[LAK on r2SCAN geometries] amorphous In-Ga-Zn-O (In:Ga:Zn = 1:3:6), O atom (bonded to 2 Ga and 1 Zn; to 1 Ga and 2 Zn without the defect; 2.42 Å from the defect) at interstitial H (charge -1; as H on metal; nearest metals Zn at 1.6 Å, Zn at 1.7 Å, Zn at 2.9 Å, Zn at 3.1 Å and Zn at 3.2 Å) (remark: such values missed their lab check; a learned potential made the glass; usually not the lowest form at this charge; includes a lasting rearrangement of the glass): C_Q (e²qQ/h) of ¹⁷O = 4.77 MHz
[DFT (r2SCAN)] amorphous In-Ga-Zn oxide (In:Ga:Zn = 1:4:1), O atom (bonded to 3 Ga at 1.83 to 1.97 Å) (the higher in coupling of 2 such), defect-free, quenched sample 7 (remark: such values missed their lab check; a learned potential made the glass): C_Q (e²qQ/h) of ¹⁷O = 5.52 MHz, η (EFG) = 0.22
[DFT (r2SCAN)] amorphous In-Ga-Zn-O (In:Ga:Zn = 2:3:1), O atom (bonded to 1 In and 2 Ga; to 3 Ga without the defect; 3.76 Å from the defect) at interstitial H (charge -1; as a hydroxyl; nearest metals Ga at 2.1 Å, Ga at 2.3 Å, In at 2.4 Å, Zn at 2.7 Å and Zn at 3.2 Å) (remark: such values missed their lab check; a learned potential made the glass; the structure isn't a minimum in HSE06; metals trap two of the electrons, and in HSE06 such forms are almost never as stable as charge +1): C_Q (e²qQ/h) of ¹⁷O = 4.69 MHz, η (EFG) = 0.63
[HSE06 on r2SCAN geometries] amorphous In-Zn oxide (In:Zn = 5:1), O atom (bonded to 4 In at 2.10 to 2.49 Å), defect-free, quenched sample 6 (remark: such values missed their lab check; a learned potential made the glass): C_Q (e²qQ/h) of ¹⁷O = -3.27 MHz
[HSE06 on r2SCAN geometries] a-Ga-Zn-O (cation ratio Ga:Zn = 1:2), O atom (neighbours Ga at 1.84 Å (which has 4 O), Zn at 1.91 Å (3 O), Zn at 1.92 Å (4 O); 3.41 Å from the defect) at an O vacancy (charge +2; the missing O was bonded to 1 Ga and 3 Zn; nearest metals Zn at 2.3 Å, Zn at 2.8 Å, Zn at 3.3 Å, Zn at 3.3 Å and Zn at 3.6 Å) (remark: such values missed their lab check; a learned potential made the glass; includes a lasting rearrangement of the glass): C_Q (e²qQ/h) of ¹⁷O = 5.34 MHz, η (EFG) = 0.32
[HSE06 on r2SCAN geometries] amorphous In-Ga-Zn-O (In:Ga:Zn = 4:2:3), O atom (bonded to 1 In and 2 Zn; 2.88 Å from the defect) at an O vacancy with one H 3.4 Å away (charge -1; as H on metal; the missing O was bonded to 1 In, 1 Ga and 2 Zn; the metals nearest to the vacant site are In at 1.4 Å, In at 2.1 Å, In at 2.1 Å, Zn at 3.0 Å and Ga at 3.4 Å) (remark: such values missed their lab check; a learned potential made the glass; metals trap two of the electrons, and in HSE06 such forms are almost never as stable as charge +1): C_Q (e²qQ/h) of ¹⁷O = 4.55 MHz
[HSE06 on r2SCAN geometries] amorphous InGaZnO4, O atom (bonded to 2 In and 1 Zn; 3.57 Å from the defect) at interstitial H (charge +1; as a hydroxyl; nearest metals In at 2.5 Å, Zn at 2.5 Å, Zn at 2.5 Å, Ga at 2.8 Å and Zn at 3.1 Å) (remark: such values missed their lab check; a learned potential made the glass): C_Q (e²qQ/h) of ¹⁷O = 4.89 MHz
[DFT (r2SCAN)] amorphous In-Ga oxide (In:Ga = 2:1), O atom (bonded to 1 In and 2 Ga; 2.88 Å from the defect) at an O vacancy holding one H (charge +1; as H on metal; the missing O was bonded to 2 In and 2 Ga; nearest metals Ga at 1.8 Å, In at 2.2 Å, Ga at 2.3 Å, In at 2.4 Å and Ga at 3.4 Å) (remark: such values missed their lab check; a learned potential made the glass; the structure isn't a minimum in HSE06; the sign means little, as η is near 1): C_Q (e²qQ/h) of ¹⁷O = 5.08 MHz, η (EFG) = 0.92